Simulation summary

formula	space group	case	method	remark	result
β-Ga2O3	C2/m	Hg on Ga's site, charge 0, spin 1/2, on the Ga site with 6 O at a mean 2.00 Å, about C1 symmetry, nucleus: O with 3 Ga at 1.88 to 2.13 Å and 1 Hg at 2.15 Å, 2.15 Å from the atom with the most spin	r2SCAN on HSE06 geometries	-	¹⁷O CQ 3.01 MHz; N↑ − N↓ in the atom's Voronoi cell 0.201 electrons
4H-SiC	-	phosphorus–silicon defect pair (P_C–Si_C), 4H polytype, charge +1, Cs symmetry, local vibrational mode: the 3rd highest of 3, mainly a stretch of Si-Si, in a phonon gap	RPBE at r2SCAN's lattice	its lab check passed, but had no case like this	harmonic frequency 644 cm-1
hydroxylated bixbyite Y2O3(111) surface with 3.1 bridging OH groups per nm²	-	surface O atom (bonded to H and 3 Y; donating an H bond to O; 0.6 Å below the adsorbate-free surface's top heavy atom) beside reacted EtOH (split into C2H5O (on Y) and H (on O)), surface coverage 0.52 nm⁻²	r2SCAN on r2SCAN+rVV10 geometries	other products may be lower	ground-state Bader charge of O -1.43 e; atoms-in-molecules (AIM) charge on O with the core vacancy present and its charge counted -0.87 e
gas–solid reaction Co(CH2CHCH2)(CO)3(g) + 9/2 O2(g) → Co(s) + 6 CO2(g) + 5/2 H2(g), written per Co(CH2CHCH2)(CO)3 molecule	-	-	ωB97M(2) with measured sublimation enthalpies	the same calculation in ωB97M-V missed its lab check	ΔHr at 298 K -17.59 eV
gaseous PtOBr	-	name: bromooxoplatinum	binary-encounter-Bethe (BEB) theory on G0W0 levels//ωB97X-D3(BJ)	not checked against measurements; a ground state's spin is unsure; spin-contaminated	total electron-impact ionization cross section Q_ion(12 eV) 0.399 Å²; total electron-impact ionization cross section Q_ion(15 eV) 1.89 Å²; total electron-impact ionization cross section Q_ion(20 eV) 4.51 Å²; total electron-impact ionization cross section Q_ion(30 eV) 7.94 Å²; total electron-impact ionization cross section Q_ion(50 eV) 10.7 Å²; total electron-impact ionization cross section Q_ion(70 eV) 11.3 Å²
the aqueous cleavage of the Si-O bond of Si(OH)2F-OSi(OH)3 (a cluster model of SiO2) by F⁻	-	2 further explicit waters, etchant at 1 mol/L, associative path	ωB97M-V/C-PCM//B3LYP-D4	this method missed its lab check	maximum Gibbs energy rise from the reactants or any minimum to a later transition state at 25 °C 61.4 kJ mol⁻¹; log10(k_Eyring/s⁻¹) per bond at 25 °C with 1 mol/L etchant 2.0
amorphous indium gallium oxide with an atomic In:Ga ratio of 1:2	-	O atom (bonded to 2 In and 2 Ga; 3.21 Å from the defect) at an O vacancy holding one H (charge +1; as H on metal; the missing O was bonded to 3 Ga; nearest metals Ga at 1.7 Å, Ga at 1.9 Å, Ga at 2.2 Å, In at 3.2 Å and Ga at 3.7 Å)	LAK on r2SCAN geometries	such values missed their lab check; a learned potential made the glass; includes a lasting rearrangement of the glass	C_Q(¹⁷O) -2.87 MHz
6-cation-layer free-standing (10-10) slab of hexagonal wurtzite AlN (P63mc)	-	p(3×2), clean surfaces, 1 Lu on Al sites per 92 Å², dopants one cation layer below the surface	PBEsol on r2SCAN+rVV10 geometries	not checked against measurements	solution energy (taking up rock-salt LuN and giving off wurtzite AlN) 1.409 eV per Lu; vacuum-level offset of the doped film minus that of the undoped film (dopant-side face relative to the opposite face) -0.18 eV